DFT results

- clean Ru(0001) surface, reaction Ru(tmm)(CO)3 → Ru(tmm)(CO)2* + CO* (Ru(tmm)(CO)3 = tricarbonyl(trimethylenemethane)ruthenium) at a full inhibitor layer of p-toluidine (bound by toluidine → C7H8N* + ½ H2; 1.9 per nm²), 1.57 nm² cell: r2SCAN+rVV10 (remark: not checked against measurements; from a constrained structure, not a true saddle; the inhibitors move aside, over an unknown barrier; the top may be a constrained point on the way into the layer) transition-state energy (relative to the separated reactants) 0.73 eV, shift of the transition-state energy by the inhibitor (inhibited less uninhibited surface, each at its best site) 4.67 eV
- amorphous HfO2 with 6.7 OH per nm², reaction LaCp3 → La(C5H5)2* + C5H5* (LaCp3 = tris(cyclopentadienyl)lanthanum), 1.19 nm² cell, gas at 10 Pa: transition-state theory on HSE06-D3(BJ)//r2SCAN+rVV10 (remark: r2SCAN+rVV10 missed its lab check on sticking probabilities; one patch of a glass that a learned potential made; the product can fall back, so it assumes a further step that takes 1 s; with estimated vibrations) log10 of the net rate per site in s⁻¹, ignoring competing reactions (150 °C) -1.0, log10 of the net rate per site in s⁻¹, ignoring competing reactions (250 °C) -0.9, log10 of the net rate per site in s⁻¹, ignoring competing reactions (350 °C) -1.4, log10 of the net rate per site in s⁻¹, ignoring competing reactions (450 °C) -3.2
- clean Cu(111) surface, reaction Ru(EtCp)2 → Ru(EtCp)* + EtCp* (Ru(EtCp)2 = bis(ethylcyclopentadienyl)ruthenium) at a full inhibitor layer of 1,3-diisopropylimidazol-2-ylidene (bound by IiPr → IiPr*; 1.3 per nm²), less one molecule per cell,, 1.48 nm² cell, gas at 10 Pa: transition-state theory on rev-vdW-DF2//r2SCAN+rVV10 (remark: not checked against measurements; with estimated vibrations) log10 of the net rate per site in s⁻¹, ignoring competing reactions (150 °C) -14.3, log10 of the net rate per site in s⁻¹, ignoring competing reactions (250 °C) -11.8, log10 of the net rate per site in s⁻¹, ignoring competing reactions (350 °C) -11.2
- amorphous SiO2 with 4.1 OH per nm², reaction O-H* + CCTBA → O-Co2(CO)6(C6H10·H)* (CCTBA = dicobalt hexacarbonyl tert-butylacetylene) at a full inhibitor layer of (dimethylamino)trimethylsilane (bound by SiMe3(NMe2) + H* → SiC3H9* + C2H7N; 2.8 per nm²), less one molecule per cell,, 1.45 nm² cell: ωB97M-V//r2SCAN+rVV10 (remark: not checked against measurements; its electronic state is in doubt; one patch of a glass that a learned potential made; the slab has a lower form) reaction energy (from the separated reactants to the adsorbed products) 0.74 eV
- bare W(110), triethylaluminium adsorbed on a full inhibitor layer of aniline (bound by aniline → C6H6N* + ½ H2; 2.7 per nm²), 1.48 nm² cell, gas at 10 Pa: transition-state theory on r2SCAN+rVV10 (remark: not checked against measurements; with estimated vibrations) log10 of the equilibrium fractional coverage by the intact molecule, ignoring reactions (250 °C) -2.1
- wz-CoO(0001) with 5.7 bridging OH nm⁻², as a model of the native oxide on cobalt, reaction O-[C6H11]* + Hf(NMe2)4 → O-Hf(NMe2)3* + [C6H11]NMe2* (Hf(NMe2)4 = tetrakis(dimethylamido)hafnium) at a full inhibitor layer of 3-hexyne (bound by hexyne + H* → C6H11*; 2.8 per nm²), 1.40 nm² cell, gas at 10 Pa: transition-state theory on HSE06-D3(BJ)//r2SCAN+rVV10 (remark: not checked against measurements; from a constrained structure, not a true saddle; other bonds change too; with estimated vibrations) Arrhenius activation energy of the reaction from the adsorbed state (250 °C) 4.17 eV, log10 of the rate constant of the reaction from the adsorbed state in s⁻¹ (250 °C) -30.3, log10 of the reaction probability per collision (250 °C) -44.7
- TiN (100), bare, bis(ethylcyclopentadienyl)ruthenium adsorbed on a full inhibitor layer of 1,3-diisopropylimidazol-2-ylidene (bound by IiPr → C9H15N2* + ½ H2; 1.7 per nm²), less one molecule per cell,, 1.78 nm² cell, gas at 10 Pa: transition-state theory on rev-vdW-DF2//r2SCAN+rVV10 (remark: not checked against measurements; its electronic state is in doubt; with estimated vibrations) log10 of the equilibrium fractional coverage by the intact molecule, ignoring reactions (250 °C) -5.7